Computed values

compound  space group  case  functional  remark  result
CdZn3S2Se2  Pm  Mg substituting for Zn (site 2 of 3), 1 in 12  HISS  -  calculated widest band gap in the vicinity of the Fermi level 2.980 eV; calculated highest occupied to lowest unoccupied eigenvalue gap 2.980 eV
YRh2B2C  #139  -  DFT (r2SCAN)  -  unit-cell edge length a 3.767 angstrom; c-axis lattice parameter 10.35 angstrom; density ρ 7.422 g cm⁻³; mean distance to the closest neighbouring atom 1.917 angstrom; minimum distance between any two atoms 1.494 angstrom
B4PAsSb2(11-20) slab  #160  5.2 Å thick layer  hybrid DFT (HSE06)  doubtful: it includes the strain energy of another functional's geometry  surface energy γ 1.4 J/m²
HfTiNi2Ge4  #99  neutral antisite Hf on the Ni sublattice, 32-atom supercell, elemental reference states  DFT-PBEsol  -  formation energy 1.0 eV
CdZnS2  Cm  -  DFT (r2SCAN)  -  hole effective mass (harmonic mean over directions) 0.514 m_0
Te2Se  #160  -  HSEsol  -  calculated band gap 0.7 eV
Hf2ZrTiS8  #156  neutral S-site vacancy (site 2 of 8), 36-atom supercell  rVV10  doubtful  total spin magnetic moment of the cell 0.111 μB; maximum spin magnetic moment on a single atom 0.015 μB
InAlSe2  #140  -  MACE-MPA-0 (machine-learned potential)  without LO-TO splitting  maximum zone-center phonon frequency (no LO-TO splitting) 381 cm-1
ZnCd5S5Se  #3  -  Stillinger-Weber (force field)  -  vt (polycrystal) 2.770 km s⁻¹; θD^el 315.5 K
Ag2TcI6  R-3  sheet, 1 layer  hybrid DFT (HSE06)  -  work function φ 6.0 eV
FePt4Ni3(100) slab  #139  9.5 Å thick layer  DFT (r2SCAN)  -  work function φ 5.1 eV
Co3Si  #194  -  DFT (LDA)  -  N(E) within ~0.4 eV of EF 1.390 states/eV per atom
Nb2Mo2S7Se  Pm  Sb substituting for S (site 2 of 7), 1 in 14  MS1  -  N(E) within ~0.4 eV of EF 0.467 states/eV per atom
ZnC  #194  Ni on the Zn site, 6.25% Ni substitution  r2SCAN+rVV10  -  unit-cell edge length a 2.471 angstrom; c-axis lattice parameter 19.74 angstrom; ⟨d⟩ from the doped site to its 6 NNs 2.499 angstrom; volume change per atom -0.002 %
TlO3Cl(11-20) slab  #160  11.9 Å thick layer  hybrid DFT (HSE06)  -  calculated band gap 5.6 eV
SrCaGaSi  #38  -  DFT (r2SCAN)  -  N(E) within ~0.4 eV of EF 0.354 states/eV per atom